According to SCAN, Ni₄SiGe₃ (space group Pmn2₁) (+3% uniaxial deformation along [001], cell otherwise fixed) has a density of states within about 0.4 eV of the Fermi level of 0.327 states/eV per atom.
At the PBEsol level, RuFe2Pt (space group P4/mmm) (+0.8% uniaxial strain along [110]) shows a volume of 13 Å³ per atom.
According to LDA+U, NaCrO₂ (sodium chromium oxide) (space group C2/m) has a largest spin moment on one atom of 2.953 μB.
According to PBE+U, TaCrAgO₅ (space group C2/c) has a volume of 14 Å³ per atom.
According to r2SCAN+D3(BJ), PF₅ (phosphorus(V) fluoride) (space group P6₃/mmc) ([11̄00], [0001] shear strain component = +6.75%) has an energy relative to the unstrained cell of 0.743 meV/atom and a shear stress of 0.255 GPa.
According to PBEsol, Zr₂HfN₃ (space group C2/m) (uniaxial strain ∥ [001]: -3%) has a density of states within about 0.4 eV of the Fermi level of 0.307 states/eV per atom, an energy relative to the unstrained cell of 12.29 meV/atom and a uniaxial stress, positive in tension of -11.38 GPa.
According to PBE, MoCaLa₂O₆ (space group R3̄) has a density of 5.872 g/cm³, a mean distance to the nearest neighbour of 2.138 Å, a lattice constant a of 5.978 Å, a lattice constant c of 13.97 Å and a mean distance from the Ca site to its 6 nearest neighbours of 2.314 Å.
According to PBEsol, MoAs (molybdenum monoarsenide) (space group I4₁md) ((001) biaxial strain, ε = -1%) has a strain normal to the (001) plane of 1.151 %.